[HSE06 on r2SCAN geometries] amorphous InGaZnO4, O atom (bonded to 3 In; 3.58 Å from the defect) at interstitial H (charge +1; as a hydroxyl; nearest metals Ga at 2.5 Å, In at 2.6 Å, In at 2.8 Å, Zn at 2.8 Å and Ga at 2.8 Å) (remark: such values missed their lab check; a learned potential made the glass): NQCC C_Q for ¹⁷O = 5.44 MHz